| Compound | Space group | Case | Theory | Result | expt. |
|---|---|---|---|---|---|
| (0 0 1)-oriented Sn1 Zr3 surface | Cmcm, no. 63 | 10.3 Å slab | HSE | theoretical Eg 0.00 eV | bulk Sn1 Zr3 (A15, Pm-3n): band gap 0 eV (a metal, no gap) |
| (1 0 1)-oriented Cu1 Fe4 Rh5 surface | P4/mmm, no. 123 | 5.8 Å slab | HSE | theoretical Eg 0.00 eV | - |
| TaWMo2S8 | Pm | neutral Mo vacancy (site 1 of 2), 24-atom cell, from the pure elements | rVV10 | defect formation enthalpy ΔHf 5.65 eV | - |
| 2H-niobium disulfide | - | - | vdW-DF2 | near-Fermi-level density of states (DOS, window half-width ≈ 0.4 eV) 0.751 states/eV per atom | - |